Compound; Space group; Theory; Result
tetragonal WNi3; I4/mmm, #139; MACE-MPA-0 (machine-learned potential); "elastic constant C44 141.9 GPa; Poisson's ratio (Hill average) 0.313; longitudinal speed of sound in a polycrystal 5.665 km/s; transverse speed of sound in a polycrystal 2.956 km/s; elastic Debye temperature 429.5 K"
tetragonal LaIrSbO; P4/nmm, #129; SevenNet-l3i5 (machine-learned potential); "elastic constant C44 18.34 GPa; Poisson's ratio (Hill average) 0.368; longitudinal speed of sound in a polycrystal 3.355 km/s; transverse speed of sound in a polycrystal 1.532 km/s; elastic Debye temperature 186.5 K"
trigonal RuCu8Al3; P3m1, #156; MACE-MPA-0 (machine-learned potential); "elastic constant C44 37.23 GPa; Poisson's ratio (Hill average) 0.376"
rhombohedral AgCuZn2; R-3m, #166; MACE-MPA-0 (machine-learned potential); "elastic constant C44 28.46 GPa; Poisson's ratio (Hill average) 0.355; longitudinal speed of sound in a polycrystal 3.962 km/s; transverse speed of sound in a polycrystal 1.878 km/s; elastic Debye temperature 256.0 K"